Simulation summary

Task: estimate the RPBE//rev-vdW-DF2 result for the reaction Ru(Me-amd)2(CO)2* → Ru(CH3NC(CH3)NCH2)(Me-amd)(CO)2* + H* on Ru(0001) precovered with 5.0 H per nm² (1.59 nm² cell, Me-amd: N,N'-dimethylacetamidinate) (remark: the search may have missed a lower arrangement of the layer; the clean surface was searched harder than the layer).
Answer: transition-state energy relative to that on the clean surface, both referenced to the gas phase 0.30 eV